With HSE06, we obtain for an O vacancy with added N near the interface of amorphous HfO2 on amorphous In2O3 (6.5 Å into the amorphous In2O3 from interface 1) (remark: one site in one model; this method missed its lab check) a Fermi-contact term A_iso for N-14, atom of highest spin density, q = +4 of 41.8 MHz.